Calculated properties

Formula	Symmetry	Case	Functional	Remark	Result
zinc-blende GaP	F-43m	Li on Ga's site, charge -1, spin 1/2, about C3v symmetry, nucleus: Ga with 4 P at 2.36 to 2.37 Å, 4.39 Å from the atom with the most spin, mean of 3 alike	HSE	-	site spin magnetisation (Voronoi-cell integration) -0.002 electrons; spin-up minus spin-down s occupation in the atom's PAW sphere -0.001 electrons; integrated p spin density inside the atomic PAW sphere -0.002 electrons; d contribution to the site's PAW-sphere spin magnetisation 0.002 electrons
HfZrO4	Pc	Si on Hf's site next to W on Hf's site, polar orthorhombic phase, Hf and Zr in alternate (001) planes, charge -1, spin 3/2, about C1 symmetry, nucleus: Si with 4 O at 1.65 to 1.68 Å, part of the defect, 3.91 Å from the atom with the most spin	PBEsol on HSE06 geometries	-	site spin magnetisation (Voronoi-cell integration) 0.002 electrons
beta-Si3N4	-	silver on the silicon site, charge 0, spin 3/2, about Cs symmetry, nucleus: Si with 4 N at 1.67 to 1.75 Å, 3.61 Å from the atom with the most spin, mean of 2 alike	PBEsol on HSE06 geometries	-	site spin magnetisation (Voronoi-cell integration) 0.013 electrons
hexagonal La2O3	P-3m1, No. 164	iron on the lanthanum site, charge +3, spin 2, about C1 symmetry, nucleus: O with 1 Fe at 1.73 Å and 3 La at 2.65 to 2.79 Å, 1.73 Å from the atom with the most spin	r²SCAN on HSE06 geometries	this charge is never the stable one; a lower, rearranged state exists	site spin magnetisation (Voronoi-cell integration) 0.179 electrons
4H-SiC	P63mc, No. 186	defect pair of fluorine on the carbon site and vanadium on the silicon site, 4H polytype, charge 0, spin 1, on the hexagonal site of Si and the quasi-cubic site of C, about Cs symmetry, nucleus: F with 1 Si at 1.65 Å and 1 V at 1.95 Å, part of the defect, 1.95 Å from the atom with the most spin	PBEsol on HSE06 geometries	-	site spin magnetisation (Voronoi-cell integration) 0.059 electrons
monoclinic ZrO2	P21/c, No. 14	defect pair of chlorine on the oxygen site and magnesium on the zirconium site, charge -2, spin 1/2, on the O site with 3 Zr at a mean 2.09 Å, about C1 symmetry, nucleus: Zr with 7 O at 2.04 to 2.30 Å, 5.63 Å from the atom with the most spin	PBEsol on HSE06 geometries	-	site spin magnetisation (Voronoi-cell integration) 0.011 electrons
monoclinic HfO2	P21/c, No. 14	defect pair of silicon on the hafnium site and tin on the hafnium site, charge +1, spin 1/2, about C1 symmetry, nucleus: Hf with 7 O at 2.02 to 2.31 Å, 2.14 Å from the atom with the most spin	r²SCAN on HSE06 geometries	-	site spin magnetisation (Voronoi-cell integration) -0.005 electrons
alpha-Al2O3	-	defect pair of lanthanum on the aluminum site and copper at an interstitial site, charge +3, spin 1, about C1 symmetry, nucleus: La with 9 O at 2.12 to 2.89 Å, part of the defect, 4.09 Å from the atom with the most spin	r²SCAN on HSE06 geometries	-	site spin magnetisation (Voronoi-cell integration) 0.005 electrons
diamond cubic Si	-	defect pair of substitutional selenium and fluorine at an interstitial site, charge 0, spin 1/2, about Cs symmetry, nucleus: F with 1 Si at 1.62 Å, part of the defect, 3.13 Å from the atom with the most spin	HSE	probably depends on the cell's size; sensitive to the k-mesh	site spin magnetisation (Voronoi-cell integration) 0.016 electrons; integrated p spin density inside the atomic PAW sphere 0.001 electrons
rutile SnO2	P42/mnm	Y on Sn's site, charge 0, spin 1/2, about Cs symmetry, nucleus: Sn with 6 O at 1.99 to 2.15 Å, 2.15 Å from the atom with the most spin	HSE	-	site spin magnetisation (Voronoi-cell integration) -0.006 electrons; spin-up minus spin-down s occupation in the atom's PAW sphere -0.003 electrons; integrated p spin density inside the atomic PAW sphere -0.006 electrons; d contribution to the site's PAW-sphere spin magnetisation -0.003 electrons; f-projected spin magnetization within the atom's PAW sphere 0.001 electrons
zinc-blende GaAs	F-43m	Ga on As's site next to Si on As's site, charge 0, spin 1/2, about C1 symmetry, nucleus: Si with 4 Ga at 2.36 to 2.45 Å, part of the defect, 4.09 Å from the atom with the most spin	DD-PBE0 on HSE06 geometries	sensitive to the k-mesh	site spin magnetisation (Voronoi-cell integration) 0.008 electrons
Si2N2O	Cmc21	Al on Si's site next to O on N's site, charge -1, spin 1/2, about C1 symmetry, nucleus: Si with 1 O at 1.62 Å and 2 N at 1.74 to 1.75 Å, with the most spin	r²SCAN on HSE06 geometries	this charge is never the stable one	site spin magnetisation (Voronoi-cell integration) 0.618 electrons
rutile TiO2	P42/mnm	Ni on Ti's site, charge -2, spin 1, about D2h symmetry, nucleus: Ti with 6 O at 1.87 to 2.01 Å, 2.9 Å from the atom with the most spin, mean of 2 alike	r²SCAN on HSE06 geometries	-	site spin magnetisation (Voronoi-cell integration) 0.001 electrons
α-quartz SiO2	P3221	Hf on Si's site next to N on O's site, charge +2, spin 1/2, about C1 symmetry, nucleus: Si with 3 O at 1.58 to 1.70 Å and 1 N at 1.80 Å, 1.8 Å from the atom with the most spin	DD-PBE0 on HSE06 geometries	-	site spin magnetisation (Voronoi-cell integration) 0.010 electrons
hafnon (HfSiO4)	-	defect pair of fluorine on the oxygen site and a missing oxygen atom, charge 0, spin 1/2, about Cs symmetry, nucleus: F with 2 Hf at 2.06 to 2.27 Å and 1 Si at 2.35 Å, part of the defect, 2.35 Å from the atom with the most spin	PBEsol on HSE06 geometries	this charge is never the stable one	site spin magnetisation (Voronoi-cell integration) 0.060 electrons
cubic Y2O3	Ia-3, No. 206	nickel on the yttrium site, charge -1, spin 1, on the Y site with 6 O at a mean 2.28 Å, about S6 symmetry, nucleus: Ni with 6 O at 2.24 Å, part of the defect and with the most spin	DD-PBE0 on HSE06 geometries	-	site spin magnetisation (Voronoi-cell integration) 1.784 electrons
zinc-blende SiGe	F-43m	Cr on Si's site, an ordered alloy, charge 0, spin 1, about Td symmetry, nucleus: Si with 4 Ge at 2.39 to 2.40 Å, 3.92 Å from the atom with the most spin, mean of 12 alike	PBEsol on HSE06 geometries	may be spin-contaminated	site spin magnetisation (Voronoi-cell integration) -0.008 electrons
wurtzite AlN	-	defect pair of lithium on the aluminum site and sulfur on the nitrogen site, charge +2, spin 3/2, about C3v symmetry, nucleus: Al with 4 N at 1.87 to 1.89 Å, 1.89 Å from the atom with the most spin, mean of 6 alike	r²SCAN on HSE06 geometries	the ground state is unsure	site spin magnetisation (Voronoi-cell integration) -0.005 electrons
diamond-cubic Ge	Fd-3m	Ga on Ge's site next to S on Ge's site, at the measured lattice, charge 0, spin 1/2, about C3v symmetry, nucleus: Ge with 4 Ge at 2.45 to 2.46 Å, 9.78 Å from the atom with the most spin, mean of 3 alike	HSE	the cell is far too small for this state; sensitive to the k-mesh	site spin magnetisation (Voronoi-cell integration) 0.003 electrons; spin-up minus spin-down s occupation in the atom's PAW sphere 0.002 electrons; integrated p spin density inside the atomic PAW sphere 0.001 electrons
cubic diamond (C)	-	NV center, charge 0, spin 1/2, about Cs symmetry, nucleus: C with 3 C at 1.49 to 1.51 Å, 2.68 Å from the atom with the most spin	r²SCAN on HSE06 geometries	may be spin-contaminated	site spin magnetisation (Voronoi-cell integration) -0.521 electrons